Within PBEsol, Ni5SnAs2 [Immm] (remark: without LO-TO splitting) is found to have a highest optical phonon frequency at Γ of 292 cm^-1.
YPo [P63/mmc] was studied in N12 (remark: without LO-TO splitting), where its highest optical phonon frequency at Γ equals 164 cm^-1.
HfIrPd [Cmcm] was studied in HISS, where its calculated E_g equals 0.0 eV.
C38H40Cl6N6O2S2 [P-1] (at 0.5 GPa) was studied in DD-r2SCANH, where its calculated E_g equals 1.2 eV.